WMoRu5Ag in Amm2 by DFT (r2SCAN) -> d_max from Ru to its first coordination shell 2.848 angstrom
RuNi3Cu4 in Cmm2 by DFT-PBEsol -> d_max from Ru to its first coordination shell 2.585 angstrom